{"formula": "fluorine on the nitrogen site near the Al2O3/GaN(0001) interface", "case": "4.7 Å into the GaN from its (0001) gallium-face interface with Al2O3 (interface 1)", "xc": "DFT-r2SCAN", "remark": "one site in one model; a metastable level in HSE06; the same calculation in HSE06 missed its lab check", "+2/+1 trap level above the GaN valence band edge [eV]": 2.16, "+1/0 trap level above the GaN valence band edge [eV]": 1.84}
{"formula": "interstitial H near the interface of Si3N4 on the polar faces of GaN", "case": "5.0 Å into the amorphous Si3N4 from interface 1, the Ga face, (0001), of GaN against Si3N4, bonded to 1 N at charge +1, bonded to 1 Si at charge -1", "xc": "DFT-HSE06", "remark": "one site in one model; its depth differs with its charge; this method missed its lab check", "+1/-1 trap level above the GaN valence band edge [eV]": 3.05, "(+1/-1) charge transition level below the CBM of GaN [eV]": 0.16, "+1/-1 trap level above the valence band edge of amorphous Si3N4 [eV]": 2.66, "EC − Et (+1/-1, a-Si3N4) [eV]": 1.78}
{"formula": "interfacial N dangling bond backed by three Ga, with F added, in SiO2 on the polar faces of GaN", "case": "1.1 Å into the GaN from its (000-1) nitrogen-face interface with SiO2 (interface 2)", "xc": "DFT-HSE06", "remark": "one site in one model; a lower structure may be missing; the passivant doesn't stay bonded at the defect; the defect moves or rebonds away from this site; this method missed its lab check", "0/-1 trap level above the GaN valence band edge [eV]": 2.10, "-1/-2 trap level above the GaN valence band edge [eV]": 2.24}